Calculated properties

- TaTi3C2N2 (I4/mmm): r2SCAN ρ_ab (phonon-limited, 300 K) 20.67 μΩ·cm, phonon-limited electrical resistivity ρ_c at 300 K 20.85 μΩ·cm, λ_e-ph 0.676, mean free path of electrons at 300 K 4.424 nm
- Pt8NiPd intermetallic (P4/m), +0.8% biaxial strain in the (001) plane: CHGNet 0.3.0 (machine-learned potential) energy relative to the unstrained structure 0.571 meV atom⁻¹, mean in-plane stress (negative in compression) 0.732 GPa
- LaYMn2Co2P4 (C222): PBEsol θ_D from the mean sound velocity 512.9 K
- HfTaAl2 intermetallic (Cmmm): PBEsol (remark: without LO-TO splitting) highest optical phonon frequency at Γ 322 cm-1
- tungsten aluminum carbide (W8Al3C) (P422): HSE06 (remark: doubtful: the cell and its end members may not have kept one structure) energy relative to the composition-weighted average of W2Al and W2C in their I4/mcm forms 66.48 meV atom⁻¹
- tin cadmium sulfide (SnCdS2) (C2): HSE06 electron band mass 0.30 m_e
- chromium germanide (Cr3Ge) (Pm-3n), -3% biaxial strain in the (001) plane, other dimensions held: r2SCAN average nearest-neighbor distance 2.282 angstrom, minimum first-shell distance around Cr 2.193 angstrom, longest Cr–X distance (X = first-shell neighbor) 2.761 angstrom
- cesium hexafluoroiodate(V) (R-3m): PBEsol one-third of the trace of the high-frequency dielectric tensor 2.311, n_∞ (orientational average) 1.520, extraordinary minus ordinary refractive index 0.023, lowest zone-centre optic mode frequency (negative when imaginary) -31.11 cm-1
- CdMgSSe (P3m1): MS-B86bl V/N 26.5 Å^3/atom
- Cs2SnBrCl3I2 (Fmm2): r2SCAN V/N 37.8 Å^3/atom
- radium strontium bromide (Ra2SrBr6) (P-62m): r2SCAN computed band gap 4.23 eV
- ZnLaYAl intermetallic (F-43m): HISS V/N 25.5 Å^3/atom
- MgCdSi2Sb4 (I-4): PBEsol+D3(BJ) V/N 28.9 Å^3/atom
- NbMo2Se2Te4 (P3m1), at 1.5 GPa: HSE06 computed band gap 0.00 eV
- RbNaMg2Bi2 intermetallic (P4mm): SG4 K_0 16 GPa
- cesium lutetium oxide (CsLuO2) (P63/mmc): TASK computed minimum direct energy gap 4.362 eV
- SrGeS2 (R-3m): PBEsol lowest zone-centre optic mode frequency (negative when imaginary) 28.72 cm-1
- WMoPt2 (P4/mmm), on the lattice of WMoRh2: r2SCAN (remark: without LO-TO splitting) highest optical phonon frequency at Γ 246 cm-1
- Sn4AsI2Br3 (C2/m): r2SCAN+SOC (remark: doubtful: it includes the strain energy of another functional's geometry) energy relative to the composition-weighted average of Sn4AsI5 and Sn4AsBr5 in their C2/m forms 1.688 meV atom⁻¹
- Cu2HgSnSeSTe2 (P1): PBEsol V/N 25.8 Å^3/atom
- zinc-blende magnesium selenide (F-43m), +1% biaxial strain in the (110) plane: HSE06 computed minimum direct energy gap 3.522 eV; vs measured: unstrained MgSe (zinc blende, F-43m): band gap = 4.05 eV (300 K)
- lanthanum dibromide (R3m), +1.2% biaxial strain in the (0001) plane: r2SCAN+D3(BJ) (remark: without LO-TO splitting) highest optical phonon frequency at Γ 178 cm-1
- In2Al2PSb3 (P3m1): r2SCAN (remark: without LO-TO splitting) highest optical phonon frequency at Γ 408 cm-1
- strontium calcium gold antimonide (SrCaAuSb) (F-43m), +1.5% uniaxial strain along [100]: TASK computed band gap 1.16 eV